[LDA] CdHgZnS3 (space group P21), (100) surface, 6.0 Å film: theoretical Eg (direct) = 1.724 eV
[r2SCAN+D3(BJ)] WSSe (space group Pnma), sheet, 1L: nearest-neighbor distance averaged over all atoms = 2.443 Å, out-of-plane distance between the outermost atoms = 3.430 Å, a-axis lattice constant = 3.235 Å, cell parameter along the b axis = 5.590 Å